At the rev-vdW-DF2 level, a bilayer of PtSSe (S-Pt-Se from the bottom) on PtSe2 in AbC CaB stacking (sites lettered from the bottom, anions in capitals, strained to a common lattice) (remark: not checked against measurements; sensitive to the choice of valence shells) shows an energy relative to AbC AbC stacking of 156.86 meV per unit cell and an interlayer spacing between the facing atomic planes of 3.614 Å.
At the RPBE//rev-vdW-DF2 level, the reaction Rh(acac)(cod)* → Rh(acac)* + cod* on Rh(111) precovered with 10.2 H per nm² (1.57 nm² cell, acac: acetylacetonate, cod: 1,5-cyclooctadiene) (remark: only an estimate, as no saddle converged) shows an energy of the transition state relative to the gas-phase reactant of 2.28 eV.
At the r²SCAN level, an O atom (bonded to 1 In, 1 Ga and 2 Zn; 2.89 Å from the defect) at an O vacancy holding two H (charge +2; as one H on metal and a hydroxyl; the missing O was bonded to 2 Ga and 2 Zn; nearest metals Zn at 1.5 Å, Ga at 1.9 Å, Zn at 2.2 Å, Ga at 2.3 Å and Ga at 3.3 Å) in amorphous 1:3:2 indium-gallium-zinc oxide (remark: such values missed their lab check; a learned potential made the glass) shows a quadrupole coupling C_Q of ¹⁷O of -3.00 MHz and a field-gradient asymmetry η of 0.20.
According to ωB97M-V/SMD//B3LYP-D4, the Ge-O bond-breaking step for Ge (cluster model GeH(GeH$_{3}$)$_{2}$-OH) reacting with H$_{3}$PO$_{4}$ in water (3 additional explicit water molecules, 1 M etchant, associative mechanism) (remark: this method missed its lab check; no saddle was found, so a constrained structure stands in for it) has an electronic energy of the first transition state relative to the separated reactants (Ge-O forms) of -7.8 kJ/mol.
At the HSE06 ΔSCF on r2SCAN+rVV10 geometries level, a Hf atom (bonded to 4 Cl, and to 2 O of the surface) of intact adsorbed HfCl4 on OH–Si(111) with 100% coverage of the atop sites (adsorbed at a surface density of 0.87 × 10¹⁴ per cm²) (remark: its lab check passed, but had no case like this; an idealized termination; its calibration, in a metal, may not carry over; less sure, as electrons probably drifted into a level that the hole pulls down; less sure for a transition metal in a compound) shows a core-level Hf 4f7/2 binding energy (from the vacuum level of the adsorbate-free surface, calibrated to one measured line) of 21.91 eV.
At the r2SCAN molecular dynamics level, one impact of a neutral 5 eV H atom on clean MgO(100) (incident along the normal, aimed at a point 0.1 Å from the highest Mg atom, on a line that passes 0.10 Å from Mg at the top and 0.09 Å from O 2.1 Å below the top, slab at 0 K, depths below the host's highest atom, negative above it) (remark: one trajectory, not a mean) shows a kinetic energy of the projectile (at 0.3 fs) of 5.04 eV, a kinetic energy of the projectile (at 2.3 fs) of 5.10 eV, a kinetic energy of the projectile (at 4.3 fs) of 5.12 eV, a kinetic energy of the projectile (at 6.4 fs) of 4.13 eV, a kinetic energy of the projectile (at 8.7 fs) of 0.09 eV and a kinetic energy of the projectile (at 10.3 fs) of 2.81 eV.
At the r²SCAN level, the Ge$_\text{Zr}$-Al$_\text{Zr}$ complex in baddeleyite (ZrO$_{2}$) (charge -3, atom: O with 1 Al at 1.90 Å, 1 Ge at 2.01 Å and 1 Zr at 2.09 Å, 1.9 Å from the defect) shows a Bader charge of O (ground state) of -1.42 e and a change in the Bader charge of O (from the perfect crystal) of -0.12 e.
At the RPBE on PBEsol geometries level, Fe on Zr's site at the prismatic ⟨a⟩ edge dislocation in Zr [P63/mmc] (Burgers vector 1/3⟨11-20⟩, line along [0001], glide plane (1-100), one defect per 10.2 Å of line) (remark: the same calculation in r2SCAN missed its lab check in other metals) shows a binding energy to the dislocation (positive if they attract) of 1.09 eV.
According to transition-state theory on ωB97M-V//r2SCAN+rVV10, the reaction O-Ni(iPr-amd)* + N2H4 → O-Ni(NHNH2)* + HiPr-amd (co-reactant's ligand exchange; following O-H* + Ni(iPr-amd)2 → O-Ni(iPr-amd)* + HiPr-amd; the grafted Ni is bonded to one O and one OH of the surface; iPr-amd = N,N'-diisopropylacetamidinato) on α-cristobalite SiO$_{2}$(101) with single silanols (one OH per surface Si) at 4.9 per nm² (lateral cell area of 1.63 nm²) (remark: r2SCAN+rVV10 missed its lab check on barriers; a higher saddle may lie on the way; a spin crossing wasn't calculated; the products lie above the transition state; the reference surface isn't in its lowest form; the reference surface relaxed to a lower form; the surface rearranged as it relaxed) has a log10 of the rate of crossing the barrier in s⁻¹ (from the gas at 1 Torr, per free site, 200 °C) of 0.7, a log10 of the rate of crossing the barrier in s⁻¹ (from the gas at 1 Torr, per free site, 300 °C) of 0.8, a log10 of the rate of crossing the barrier in s⁻¹ (from the gas at 1 Torr, per free site, 400 °C) of 0.9, a log10 of the rate constant of crossing the barrier in s⁻¹ (from the adsorbed state, 100 °C) of -0.9, a log10 of the rate constant of crossing the barrier in s⁻¹ (from the adsorbed state, 200 °C) of 2.0 and a log10 of the rate constant of crossing the barrier in s⁻¹ (from the adsorbed state, 300 °C) of 3.9.
At the r²SCAN level, an O atom (bonded to 4 In; 3.54 Å from the defect) at interstitial H (charge -1; as a hydroxyl; nearest metals Ga at 2.3 Å, In at 2.4 Å, In at 2.5 Å, In at 2.7 Å and In at 2.8 Å) in In-Ga-O in the amorphous phase (In:Ga at. ratio 2:1) (remark: such values missed their lab check; a learned potential made the glass; it may ionize in a larger cell; metals trap two of the electrons, and in HSE06 such forms are almost never as stable as charge +1) shows a quadrupole coupling C_Q of ¹⁷O of 1.62 MHz and a field-gradient asymmetry η of 0.75.
At the HSE06 level, the point defect Ca$_\text{Ga}$ in beta-Ga$_{2}$O$_{3}$ (charge +1, spin 1, on the Ga site with 6 O at a mean 2.00 Å, about C1 symmetry, nucleus: Ga with 4 O at 1.81 to 1.91 Å, 1.91 Å from the atom with the most spin) (remark: the isotropic part lacks core polarization) shows a principal ⁶⁹Ga hyperfine value (smallest in size) of -34.7 MHz, a principal ⁶⁹Ga hyperfine value (middle in size) of -37.0 MHz and a principal ⁶⁹Ga hyperfine value (largest in size) of -38.1 MHz.
At the HISS level, N on O's site with added H near the interface of amorphous SiO2 on β-Ga2O3(-201) (depth 3.1 Å in β-Ga$_{2}$O$_{3}$ (from interface 1)) (remark: one site in one model; the passivant doesn't stay bonded at the defect; the same calculation in HSE06 missed its lab check) shows a transition level above valence band of β-Ga2O3 (+2/0) of 1.68 eV.